Simulation summary

Within r2SCAN, AgO8S2Zn [C2/m] is found to have an average partial charge on silver by Bader partitioning of 1.17 e, an average partial charge on zinc by Bader partitioning of 1.52 e, an average partial charge on sulfur by Bader partitioning of 4.09 e and an average partial charge on oxygen by Bader partitioning of -1.36 e. CsNaBa2I6 [R3] was studied in r²SCAN+rVV10, where its average partial charge on cesium by Bader partitioning equals 0.83 e, its average partial charge on sodium by Bader partitioning equals 0.88 e, its average partial charge on barium by Bader partitioning equals 1.52 e and its average partial charge on iodine by Bader partitioning equals -0.79 e. Within r²SCAN+rVV10, Ce3K3PaS8 [R-3m] is found to have an average partial charge on potassium by Bader partitioning of 0.82 e, an average partial charge on cerium by Bader partitioning of 1.89 e, an average partial charge on protactinium by Bader partitioning of 2.23 e and an average partial charge on sulfur by Bader partitioning of -1.29 e. K2NbO6Pa [P4mm] was studied in r2SCAN, where its average partial charge on potassium by Bader partitioning equals 0.85 e, its average partial charge on protactinium by Bader partitioning equals 2.96 e, its average partial charge on niobium by Bader partitioning equals 2.82 e and its average partial charge on oxygen by Bader partitioning equals -1.25 e. Within r2SCAN, Al3Ga2Hf [P-4m2] is found to have an average partial charge on hafnium by Bader partitioning of 0.92 e, an average partial charge on gallium by Bader partitioning of -1.18 e and an average partial charge on aluminum by Bader partitioning of 0.48 e. Within r2SCAN, Cu3InPd12 [P4/mmm] is found to have an average partial charge on palladium by Bader partitioning of -0.15 e, an average partial charge on copper by Bader partitioning of 0.31 e and an average partial charge on indium by Bader partitioning of 0.87 e. Within r²SCAN+rVV10, BiMoS [C2/m] is found to have an average partial charge on bismuth by Bader partitioning of -0.08 e, an average partial charge on molybdenum by Bader partitioning of 0.83 e and an average partial charge on sulfur by Bader partitioning of -0.76 e. Au2Ge2Y [I4/mmm] was studied in r2SCAN, where its average partial charge on yttrium by Bader partitioning equals 1.77 e, its average partial charge on gold by Bader partitioning equals -0.73 e and its average partial charge on germanium by Bader partitioning equals -0.16 e. Ag2La2Rh [C2/m] was studied in r2SCAN, where its average partial charge on lanthanum by Bader partitioning equals 1.37 e, its average partial charge on rhodium by Bader partitioning equals -1.13 e and its average partial charge on silver by Bader partitioning equals -0.81 e. Ce3Rb4Se8U [R-3m] was studied in r²SCAN+rVV10, where its average partial charge on rubidium by Bader partitioning equals 0.79 e, its average partial charge on cerium by Bader partitioning equals 1.81 e, its average partial charge on uranium by Bader partitioning equals 1.86 e and its average partial charge on selenium by Bader partitioning equals -1.31 e. Within r2SCAN, Cs2F5OTlZr [I4mm] is found to have an average partial charge on cesium by Bader partitioning of 0.91 e, an average partial charge on thallium by Bader partitioning of 0.84 e, an average partial charge on zirconium by Bader partitioning of 2.73 e, an average partial charge on oxygen by Bader partitioning of -1.29 e and an average partial charge on fluorine by Bader partitioning of -0.82 e. Within r2SCAN, Rh8Ta [I4/mmm] is found to have an average partial charge on tantalum by Bader partitioning of 1.64 e and an average partial charge on rhodium by Bader partitioning of -0.20 e. Cr2MgPd8 [C2/m] was studied in r2SCAN, where its average partial charge on magnesium by Bader partitioning equals 1.61 e, its average partial charge on chromium by Bader partitioning equals 0.95 e and its average partial charge on palladium by Bader partitioning equals -0.44 e. CaO6Ru2Sr [Pmc21] was studied in r2SCAN, where its average partial charge on strontium by Bader partitioning equals 1.62 e, its average partial charge on calcium by Bader partitioning equals 1.62 e, its average partial charge on ruthenium by Bader partitioning equals 1.83 e and its average partial charge on oxygen by Bader partitioning equals -1.15 e. Within r2SCAN, MgSc3 [P4/mmm] is found to have an average partial charge on magnesium by Bader partitioning of -0.73 e. Br2O2Pb3 [Pnma] was studied in r²SCAN+rVV10, where its average partial charge on lead by Bader partitioning equals 1.28 e, its average partial charge on oxygen by Bader partitioning equals -1.23 e and its average partial charge on bromine by Bader partitioning equals -0.68 e.